Calculations on the gas-phase dissociative ionization e⁻ + PH2(OH) → PH(OH) + H⁺ + 2 e⁻ with PBE0-D3(BJ)//ωB97X-D3(BJ) (remark: not checked against measurements) yield a minimum energy thermochemically required for the reaction at 0 K of 16.74 eV.

With DFT-r2SCAN, we obtain for O vacancy near the amorphous HfO2/amorphous SiO2 interface (1.2 Å into the a-HfO2 from interface 1) (remark: one site in one model; a metastable level in HSE06; a nearby site is lower; a lower state of another sort isn't counted; a lower structure may be missing; the same calculation in HSE06 missed its lab check) a (+2/+1) charge transition level above the VBM of amorphous HfO2 of 3.05 eV.

With LAK on r2SCAN geometries, we obtain for a Ga atom (neighbours O at 1.86, 1.93, 1.96 and 2.04 Å; nearest metal Zn at 2.90 Å; 1.7 Å from the defect) at an O vacancy (charge +1; the missing O was bonded to 3 In and 1 Ga; nearest metals Ga at 1.7 Å, In at 2.2 Å, In at 2.5 Å, In at 2.9 Å and In at 3.4 Å) in amorphous InGaZnO_x (In/Ga/Zn molar ratio 3/1/1) (remark: a learned potential made the glass; this form is never the stable one in HSE06) a spin-up minus spin-down s-electron count in the atomic PAW sphere of 0.040 electrons, a l = 1 projected spin population in the atom's PAW augmentation sphere of 0.053 electrons and a local d spin magnetization in the PAW sphere of 0.010 electrons.

Calculations on I on Si's site in diamond cubic Si (Fd-3m) (charge +1, no free-carrier scattering, 1e20 defects/cm³) with r2SCAN + T-matrix and Boltzmann transport (remark: this method missed its lab check on dopants that give free carriers; rough, as its electronic state depends on the k-points) yield a mean inverse phonon lifetime at 1 THz from defect-induced force-constant changes alone of 0.41 ns⁻¹, a mean inverse phonon lifetime at 1.5 THz from defect-induced force-constant changes alone of 2.3 ns⁻¹, a mean inverse phonon lifetime at 2 THz from defect-induced force-constant changes alone of 9.5 ns⁻¹, a mean inverse phonon lifetime at 3 THz from defect-induced force-constant changes alone of 210 ns⁻¹, a mean inverse phonon lifetime at 4 THz from defect-induced force-constant changes alone of 170 ns⁻¹ and a mean inverse phonon lifetime at 6 THz from defect-induced force-constant changes alone of 140 ns⁻¹.